Computed values

According to DFT (r2SCAN), the barium yttrium bismuth oxide Ba2YBiO6 [#148] has a hole mass (in the ab plane) of 2.7 m_e and a hole mass (along c) of 2.8 m_e.
According to r²SCAN+rVV10, the cesium silver aluminum antimonide Cs2AgAlSb2 [#72] has a hole mass (along c) of 0.29 m_e, a hole mass (along a) of 0.41 m_e and a hole mass (along b) of 4.6 m_e.
At the r²SCAN+rVV10 level, the rubidium lead copper chloride RbPbCuCl6 [#5] shows a hole mass (at 16° from [101]) of 5.8 m_e, a hole mass (at 19° from [10−1]) of 11 m_e and a hole mass (along b) of 14 m_e.
According to DFT (r2SCAN), the sodium rhodium fluoride Na2RhF5 [#63] has a hole mass (along a) of 2.7 m_e and a hole mass (along c) of 48 m_e.
According to r²SCAN+rVV10, Mo2TeSe3 [P-6m2] has a hole mass (in the ab plane) of 0.65 m_e.
At the r²SCAN+rVV10 level, the thallium samarium dysprosium sulfide Tl3Sm2DyS6 [#12] shows a hole mass (normal to the ab plane) of 0.21 m_e, a hole mass (along a) of 0.55 m_e and a hole mass (along b) of 0.55 m_e.
At the DFT (r2SCAN) level, the silver gallium aluminum sulfide Ag2GaAlS4 [#82] shows a hole mass (in the ab plane) of 1.7 m_e and a hole mass (along c) of 1.5 m_e.
At the r²SCAN+U+rVV10 level, the sodium thallium manganese chloride Na2TlMnCl6 [#146] shows a hole mass (in the ab plane) of 3.6 m_e.
According to r²SCAN+rVV10, the potassium erbium magnesium chloride KErMgCl6 [#163] has a hole mass (in the ab plane) of 11 m_e and a hole mass (along c) of 4.0 m_e.
At the DFT (r2SCAN) level, Ag2Ti4O9 [C2/m] shows a hole mass (along b) of 1.4 m_e and a hole mass (along a) of 8.9 m_e.
At the DFT (r2SCAN) level, the lithium scandium neptunium selenide Li4Sc3NpSe8 [#166] shows a hole mass (in the ab plane) of 0.67 m_e and a hole mass (along c) of 12 m_e.
According to DFT (r2SCAN), AgGdSeS [#4] has a hole mass (along b) of 0.55 m_e, a hole mass (at 20° from the normal to the bc plane) of 0.64 m_e and a hole mass (at 12° from [10−1]) of 0.79 m_e.
According to r²SCAN+rVV10, the rubidium potassium thallium bromide Rb2K3TlBr6 [#12] has a hole mass (at 14° from c) of 1.9 m_e, a hole mass (at 14° from the normal to the bc plane) of 4.6 m_e and a hole mass (along b) of 6.9 m_e.
At the DFT (r2SCAN) level, Na2HgS2O8 [#15] shows a hole mass (at 11° from a) of 1.1 m_e, a hole mass (along b) of 2.5 m_e and a hole mass (at 11° from the normal to the ab plane) of 8.9 m_e.
At the r²SCAN+rVV10 level, the rubidium silver selenide RbAgSe4 [#19] shows a hole mass (along a) of 1.3 m_e, a hole mass (along c) of 2.1 m_e and a hole mass (along b) of 10 m_e.
At the r²SCAN+rVV10 level, the potassium sodium silver antimonide K3NaAg2Sb2 [#6] shows a hole mass (at 7° from c) of 1.1 m_e, a hole mass (along b) of 1.6 m_e and a hole mass (at 7° from the normal to the bc plane) of 2.8 m_e.
According to r²SCAN+rVV10, C18H6Mg3O12 [#148] has a hole mass (in the ab plane) of 13 m_e and a hole mass (along c) of 8.3 m_e.
According to r²SCAN+rVV10, SnGe2Se2S [Cmc21] has a hole mass (along a) of 0.48 m_e, a hole mass (along c) of 1.1 m_e and a hole mass (along b) of 1.1 m_e.
According to r²SCAN+rVV10, ICl2 [#1] has a hole mass (at 14° from [1−11]) of 3.0 m_e, a hole mass (at 13° from a) of 3.8 m_e and a hole mass (at 15° from [1−1−1]) of 20 m_e.
At the r²SCAN+rVV10 level, the manganese indium titanium telluride MnInTiTe3 [#11] shows a hole mass (at 19° from [10−1]) of 0.47 m_e, a hole mass (at 16° from [101]) of 0.52 m_e and a hole mass (along b) of 0.74 m_e.
According to r²SCAN+U, the zinc molybdenum oxide Zn2Mo3O8 [#186] has a hole mass (in the ab plane) of 20 m_e and a hole mass (along c) of 6.3 m_e.
At the r²SCAN+rVV10 level, Bi3AsS6 [#11] shows a hole mass (along b) of 0.97 m_e, a hole mass (at 7° from a) of 1.9 m_e and a hole mass (at 7° from the normal to the ab plane) of 2.8 m_e.
According to r²SCAN+U, FeAgSi2O6 [#15] has a hole mass (at 22° from the normal to the ab plane) of 3.1 m_e and a hole mass (at 2° from [10−1]) of 18 m_e.
According to r²SCAN+rVV10, Sb2S3 [P21/c] has a hole mass (at 21° from [10−1]) of 0.54 m_e, a hole mass (along b) of 1.4 m_e and a hole mass (at 34° from [101]) of 2.5 m_e.
At the r²SCAN+rVV10 level, the cesium sodium zinc bromide CsNaZnBr4 [#11] shows a hole mass (along b) of 0.63 m_e, a hole mass (at 7° from the normal to the bc plane) of 12 m_e and a hole mass (at 7° from c) of 38 m_e.
According to DFT (r2SCAN), the gallium oxide Ga2O3 [#194] has a hole mass (in the ab plane) of 4.8 m_e and a hole mass (along c) of 0.54 m_e.
At the r²SCAN+U level, Ni6LiO6F [#139] shows a hole mass (in the ab plane) of 0.70 m_e.
At the DFT (r2SCAN) level, Li2PrNpO2Se2 [P4mm] shows a hole mass (in the ab plane) of 23 m_e and a hole mass (along c) of 19 m_e.
At the DFT (r2SCAN) level, ThLiAsO [#129] shows a hole mass (in the ab plane) of 0.26 m_e and a hole mass (along c) of 1.0 m_e.
According to DFT (r2SCAN), GeTe2F12 [#58] has a hole mass (along b) of 2.0 m_e, a hole mass (along c) of 4.5 m_e and a hole mass (along a) of 5.5 m_e.
At the r²SCAN+U+rVV10 level, Ge2WF8 [#2] shows a hole mass (at 12° from the normal to the ac plane) of 14 m_e and a hole mass (at 24° from the normal to the bc plane) of 49 m_e.
At the r²SCAN+U+rVV10 level, V2OF7 [#8] shows a hole mass (along c) of 4.8 m_e.